Simulation summary

At the PET-OMat-S (machine-learned potential) level, HgInPS (space group R3m) shows an enthalpy of formation of -0.2 eV atom⁻¹.
According to BEEF-vdW, Ta2Ti3 (space group C2/m) (remark: doubtful: it includes the strain energy of another functional's geometry) has an enthalpy of formation of 0.1 eV atom⁻¹.
According to HSE06, Pt2Cu2Al (space group R-3m) has an enthalpy of formation of -0.2 eV atom⁻¹.
According to PET-OMat-S (machine-learned potential), Cr2TiTaN4 (space group Cm) has an enthalpy of formation of -0.9 eV atom⁻¹.
At the PET-OMat-S (machine-learned potential) level, Sr2IrNi (space group R3m) shows an enthalpy of formation of -0.2 eV atom⁻¹.
At the HSE06 level, ordered IrAsTe0.25S0.75 (space group R3) shows an enthalpy of formation of -0.7 eV atom⁻¹.
According to r²SCAN-L, Co2Ge (space group P-62m) (remark: doubtful: it includes the strain energy of another functional's geometry) has an enthalpy of formation of 0.0 eV atom⁻¹.
According to LAK, RbKHgSb (space group P6_3mc) (remark: doubtful: it includes the strain energy of another functional's geometry) has an enthalpy of formation of -0.3 eV atom⁻¹.
According to SCAN+rVV10, YGeTaO6 (space group P-31c) has an enthalpy of formation of -3.0 eV atom⁻¹.
At the PBEsol level, LuCuZnAs2 (space group P3m1) shows an enthalpy of formation of -0.6 eV atom⁻¹.
At the SOGGA level, LaScH2I4 (space group C2/m) (remark: doubtful: it includes the strain energy of another functional's geometry) shows an enthalpy of formation of -1.3 eV atom⁻¹.
According to PBEsol, Mg4PtRh (space group Cmmm) has an enthalpy of formation of -0.5 eV atom⁻¹.
According to mBEEF, SrBiSeS (space group R3m) has an enthalpy of formation of -1.0 eV atom⁻¹.
At the TM level, ordered Hf0.75Ti0.25P (space group P-6m2) (P-6m2 ordered phase, 0% dissimilar pairs) (remark: doubtful: it includes the strain energy of another functional's geometry) shows an enthalpy of formation of -1.3 eV atom⁻¹.
According to HSE06, ordered Mg0.25Hg0.75Se0.5Te0.5 (space group Cmm2) (remark: doubtful: it includes the strain energy of another functional's geometry) has an enthalpy of formation of -0.5 eV atom⁻¹.
According to PBEsol, Ga4NAs2Bi (space group R3m) has an enthalpy of formation of 0.0 eV atom⁻¹.